Computed values

When a two-dimensional (2D) nanosheet of MoTe2 (uniaxial ε = +4.8% along the shortest lattice translation) is calculated with PBEsol, the electron affinity χ is 4.0 eV.